Computed values

1. Gd-Rh-Ir compound Gd2RhIr in Fm-3m, (331)-oriented surface: r²SCAN WF 3.32 eV
2. samarium copper antimonide SmCuSb2 in P4/nmm, (112)-oriented surface: r²SCAN WF 4.36 eV
3. Y-In-Ga compound Y2InGa2 in P4/mbm, (210)-oriented surface: r²SCAN WF 4.14 eV
4. Hf3N in R-3c, (11-23) surface: r²SCAN WF 3.95 eV
5. NiIr2 in Immm, (110) surface, no spin: r²SCAN WF 5.43 eV
6. Fe-Co-Al compound FeCo6Al5 in Cmmm, (131)-oriented surface: r²SCAN WF 4.36 eV
7. Sc-Pt-Zn compound ScPtZn in Cmcm, (021)-oriented surface: r²SCAN WF 3.37 eV
8. lanthanum telluride LaTe5 in Cmcm, (081)-oriented surface: r²SCAN+D4 WF 5.46 eV
9. rhodium arsenide RhAs in Pnma, (101)-oriented surface: r²SCAN WF 5.11 eV
10. HfZr4N in C2/c, (100) surface: r²SCAN WF 3.66 eV
11. Sr-Pd-Sn compound SrPd2Sn2 in P2_1/m, (013)-oriented surface: r²SCAN WF 3.88 eV
12. Y-Pd-Au compound YPdAu2 in Pmmn, (001)-oriented surface: r²SCAN WF 4.45 eV
13. Ni-Ga-Sn compound NiGaSn in F-43m, (110)-oriented surface, no spin: r²SCAN WF 4.63 eV
14. V-Sn compound V8Sn in I4/mmm, (210)-oriented surface: r²SCAN+rVV10 WF 4.20 eV
15. Th-Re-Al compound ThRe2Al10 in Cmcm, (010)-oriented surface: r²SCAN WF 4.40 eV
16. Rh-Cu-Al compound RhCu2Al7 in P4/mnc, (112)-oriented surface: r²SCAN WF 4.21 eV